We ran DFT (r2SCAN) on LiTiIr2 in #123 (element: Ir) and found that its avg. screening shift (Ir 4f7/2) is 0.24 eV.
We ran DFT (r2SCAN) on La3RhIr2Sn3 in P-62m (element: Ir) and found that its avg. screening shift (Ir 4f7/2) is 0.21 eV.